Computed values

According to r²SCAN+rVV10, a surface O atom (bonded to 2 Ga, and to Mo of the adsorbate; 0.2 Å below the adsorbate-free surface's top heavy atom) beside reacted MoF6 (split into F4Mo (on Ga and O) and 2 × F (on Ga)) on bare β-Ga2O3(010) (coverage 0.73 per nm²) (remark: the surface is metastable, as it has a lower form; other products may be lower) has a distance from O to its nearest bonded Ga neighbour of 1.97 angstrom, a maximum O–Ga bond length of 2.26 angstrom and a d(O–Mo_ads) of 1.81 angstrom.